Calculated properties

LDA on r²SCAN+rVV10 geometries predicts that a freestanding corundum-type Al2O3 (α phase, R-3c) nanosheet with (10-10) faces and a thickness of 12 cation layers (top and bottom surfaces each with 2 H2O added per 62 Å², Miller indices of the 4.8 × 4.8 × 13.0 Å cell) (remark: not checked against measurements; sensitive to the arrangement of H) has an abs. face-to-face vacuum-level offset of 0.00 eV.

r²SCAN on r²SCAN+rVV10 geometries gives an isolated slab with 5 metal-atom layers built from bulk P21/c Hf0.5Zr0.5O2 in the (-111) orientation (alternating Hf and Zr planes, 3 HCl adsorbed per 44 Å² cell on each surface) (remark: not checked against measurements; sensitive to the arrangement of H) an abs. face-to-face vacuum-level offset of 0.00 eV.

LDA on r²SCAN+rVV10 geometries predicts that a free-standing (110) film of 8 cation layers cut from polar orthorhombic (Pca21) HfO2 (polar axis c, with 4 H2O taken up on each face per 36 Å² cell) (remark: not checked against measurements; some molecules are loosely bound and turn easily; sensitive to the arrangement of H) has an abs. face-to-face vacuum-level offset of 0.00 eV.

LDA on r²SCAN+rVV10 geometries gives a free-standing rutile (P42/mnm) TiO2(001) slab with 10 cation layers (2×2 slab model with a 84 Å² cross section, 12 H2O added to each of its two faces) (remark: not checked against measurements; some molecules are loosely bound and turn easily; sensitive to the arrangement of H) an abs. face-to-face vacuum-level offset of 0.03 eV.

HSE06 on r²SCAN+rVV10 geometries gives an isolated slab with 6 metal-atom layers built from bulk P21/c ZrO2 in the (100) orientation (2 NH3 adsorbed on each surface per 28 Å² cell) (remark: not checked against measurements; sensitive to the arrangement of H) an abs. face-to-face vacuum-level offset of 0.00 eV and a change in ionization potential relative to the bare film (from the bulk VBM, averaged over both surfaces) of -3.38 eV.